compound	space group	system	method	result
iridium	Fm-3m	Mo impurity on the (111) surface, substitutional Mo in the topmost Ir layer at the base of a close-packed step (type B, triangular microfacet), Mo–Mo spacing 8.1 Å along the step, unreconstructed vicinal (332) with 12.5 Å terraces	PBEsol	height relative to the unrelaxed step edge -2.11 angstrom; signed horizontal distance from the ideal, unrelaxed step edge (downhill positive) 0.82 angstrom; shortest Mo-Ir interatomic distance 2.61 angstrom
ruthenium	P6<sub>3</sub>/mmc	atomic boron adsorbed on the (0001) surface, unreconstructed, with the A step (close-packed, with a square microfacet), on the vicinal (01-19) surface with terraces 10.5 Å wide on average, between A and B steps in turn, one B per 8.1 Å of step, with B at the step, in an fcc hollow, bonded to 2 Ru of the terrace and 1 Ru of the step's edge	PBEsol	height relative to the unrelaxed step edge 1.20 angstrom; signed horizontal distance from the ideal, unrelaxed step edge (downhill positive) -1.61 angstrom; shortest B-Ru interatomic distance 2.01 angstrom